Simulation summary

Q: What does DFT-r2SCAN give for AgIrF5 (C2/c)?
A: The largest sphere-integrated spin magnetic moment is 0.47 μ_B and the relative energy of the lowest-lying non-altermagnetic spin structure (lowest altermagnet taken as zero) is -0.5 meV per magnetic atom.

Task: estimate the DFT-r2SCAN result for MnNi4Ge (C2/m).
Answer: largest sphere-integrated spin magnetic moment 3.45 μ_B

Q: What does DFT-r2SCAN give for CeIrIn5 (P4/mmm)?
A: The largest sphere-integrated spin magnetic moment is 0.95 μ_B.

Q: What does DFT-r2SCAN give for EuPdGe (P21/c)?
A: The largest sphere-integrated spin magnetic moment is 6.77 μ_B and the relative energy of the lowest-lying non-altermagnetic spin structure (lowest altermagnet taken as zero) is -4.0 meV per magnetic atom.

Task: estimate the r2SCAN+U result for Mg2FeSbO6 (R3).
Answer: largest sphere-integrated spin magnetic moment 3.98 μ_B

Task: estimate the r2SCAN+U result for ScZrV2O6 (P1).
Answer: largest sphere-integrated spin magnetic moment 2.07 μ_B

Task: estimate the r2SCAN+U result for Bi2CoSbO8 (Cmmm).
Answer: largest sphere-integrated spin magnetic moment 2.57 μ_B

Task: estimate the DFT-r2SCAN result for Mn3FeAs2 (Ibam).
Answer: largest sphere-integrated spin magnetic moment 3.95 μ_B and relative energy of the lowest-lying non-altermagnetic spin structure (lowest altermagnet taken as zero) -119 meV per magnetic atom

Task: estimate the DFT-r2SCAN result for CeMnSi (P4/nmm).
Answer: largest sphere-integrated spin magnetic moment 3.60 μ_B

Q: What does r2SCAN+rVV10 give for Li2PuAt6 (P-31m)?
A: The largest sphere-integrated spin magnetic moment is 4.53 μ_B.

Task: estimate the r2SCAN+U result for BaLaFeO4 (Pnma).
Answer: largest sphere-integrated spin magnetic moment 3.74 μ_B and relative energy of the lowest-lying non-altermagnetic spin structure (lowest altermagnet taken as zero) -61 meV per magnetic atom

Q: What does r2SCAN+rVV10 give for MnTa2Te6 (C2/m)?
A: The largest sphere-integrated spin magnetic moment is 3.51 μ_B.

Q: What does r2SCAN+rVV10 give for K2CaUTe4 (P2/m)?
A: The largest sphere-integrated spin magnetic moment is 2.15 μ_B.

Q: What does DFT-r2SCAN give for Ce3Ag4Ge4 (Immm)?
A: The largest sphere-integrated spin magnetic moment is 1.04 μ_B.

Task: estimate the r2SCAN+U result for Ag2CuO2 (Immm).
Answer: largest sphere-integrated spin magnetic moment 0.59 μ_B

Q: What does r2SCAN+U give for MnAlO3 (P-1)?
A: The largest sphere-integrated spin magnetic moment is 3.28 μ_B.

Task: estimate the r2SCAN+U result for TlNiGaO4 (Imma).
Answer: largest sphere-integrated spin magnetic moment 1.70 μ_B and relative energy of the lowest-lying non-altermagnetic spin structure (lowest altermagnet taken as zero) -8.8 meV per magnetic atom

Q: What does r2SCAN+U give for Cs3Ca2PuO6 (C2/m)?
A: The largest sphere-integrated spin magnetic moment is 2.84 μ_B.

Task: estimate the DFT-r2SCAN result for Nb4MnSi (P4/mcc).
Answer: largest sphere-integrated spin magnetic moment 2.41 μ_B

Q: What does r2SCAN+U give for 1T-Li2NiO2?
A: The largest sphere-integrated spin magnetic moment is 1.69 μ_B.

Task: estimate the DFT-r2SCAN result for Ti3Pd4Al (Pmma).
Answer: largest sphere-integrated spin magnetic moment 0.76 μ_B and relative energy of the lowest-lying non-altermagnetic spin structure (lowest altermagnet taken as zero) -28 meV per magnetic atom

Q: What does r2SCAN+U+rVV10 give for K2WBr4Cl2 (C2/m)?
A: The largest sphere-integrated spin magnetic moment is 1.26 μ_B.

Q: What does DFT-r2SCAN give for ZrMnGe (Pnma)?
A: The largest sphere-integrated spin magnetic moment is 3.46 μ_B and the relative energy of the lowest-lying non-altermagnetic spin structure (lowest altermagnet taken as zero) is -57 meV per magnetic atom.

Q: What does r2SCAN+U give for BaCoF5 (C2/m)?
A: The largest sphere-integrated spin magnetic moment is 3.08 μ_B.